Computed values

Within r2SCAN meta-GGA, K2YO6Cl in Fm-3m is found to have an E_f of -1.19 eV/atom.
Within DFT-LDA, CaNiSn in P4/nmm is found to have an E_f of -0.55 eV/atom.
Within HSE06 hybrid DFT, ordered Ba0.5Ca0.5Te in R3m (remark: doubtful: it includes the strain energy of another functional's geometry) is found to have an E_f of -1.87 eV/atom.
gallium orthoarsenate (GaAsO4) in I-4 was studied in SevenNet-0 (machine-learned potential), where its E_f equals -1.51 eV/atom. When GaAsO4 (P3121) is measured, the formation enthalpy is -240.6 kcal/mol (298 K).
Within LAK, Al3Mo4Pt in Fmm2 (remark: doubtful: it includes the strain energy of another functional's geometry) is found to have an E_f of -0.26 eV/atom.
Ti3HfAl8 in P3m1 was studied in r2SCAN+SOC, where its E_f equals -0.43 eV/atom.
WCu2Ni in Pmmm was studied in r2SCAN meta-GGA, where its E_f equals 0.29 eV/atom.
Within rev-vdW-DF2, AgBa2 in I4/mmm is found to have an E_f of -0.20 eV/atom.
In3Nb5 in Cmmm was studied in HSE06 hybrid DFT, where its E_f equals -0.07 eV/atom.
Au5SiP in P4/mmm was studied in rMS-RPBEl (remark: doubtful: it includes the strain energy of another functional's geometry), where its E_f equals 0.19 eV/atom.
Within OFR2, Al2AuNi in P3m1 is found to have an E_f of -0.13 eV/atom.
Within optB88-vdW, AlGaIn2Sb4 in Pm is found to have an E_f of -0.12 eV/atom.
Within r2SCAN meta-GGA, CN2Nb3 in I4/mmm is found to have an E_f of -1.03 eV/atom.
caesium hexafluoroosmate(V) (CsOsF6) in R-3m was studied in HSE06 hybrid DFT, where its E_f equals -2.33 eV/atom.
Within DFT (PBEsol), LaCo2PbSi in I4mm is found to have an E_f of -0.39 eV/atom.
AgCaCuY in F-43m was studied in TPSS, where its E_f equals -0.14 eV/atom.
AgAlAsAuS4 in P1 was studied in r2SCAN meta-GGA, where its E_f equals -0.41 eV/atom.
Ag3AuS2 in R-3m was studied in r2SCAN meta-GGA, where its E_f equals -0.11 eV/atom.
Within r2SCAN meta-GGA, InGa2 in I4/mmm is found to have an E_f of 0.12 eV/atom.
AuCa3Ir2 in P4/mmm was studied in vdW-DF (remark: doubtful: it includes the strain energy of another functional's geometry), where its E_f equals -0.50 eV/atom.
Within r2SCAN+D3(BJ), O6Sc2SiZn in R3 is found to have an E_f of -3.11 eV/atom.
O3Sb2Zr3 in Cmcm was studied in SevenNet-l3i5 (machine-learned potential) (remark: doubtful: it relaxed to a cell whose proportions differ from the given one's by over 8%), where its E_f equals -1.69 eV/atom.
Ca2P in I4_1/amd was studied in GAM, where its E_f equals -0.44 eV/atom.
Within DFT (PBEsol), Si2TaTi in Immm is found to have an E_f of -0.48 eV/atom.
Within PET-OMat-S (machine-learned potential), MoPt2-type Pt2W is found to have an E_f of -0.35 eV/atom.
Within HSE06 hybrid DFT, Al2B6Zn in P6/mmm is found to have an E_f of 0.04 eV/atom.
ordered Mo0.5W0.5Pt4 in P4/m was studied in OFR2, where its E_f equals -0.28 eV/atom.
ordered In0.6Ga0.4Bi in R3m was studied in HSE06 hybrid DFT, where its E_f equals -0.04 eV/atom.
BaCaCu2P2 in P-3m1 was studied in PET-MAD-S 1.6 (machine-learned potential), where its E_f equals -0.95 eV/atom.
Within optB88-vdW, As2In7Sb5 in R3m (remark: doubtful: it includes the strain energy of another functional's geometry) is found to have an E_f of -0.10 eV/atom.
BaZn2Pb3S6 in C2/m was studied in MACE-MPA-0+D3(BJ) (machine-learned potential), where its E_f equals -0.79 eV/atom.
AuLaSb in P3m1 was studied in DFT (PBEsol), where its E_f equals -0.94 eV/atom.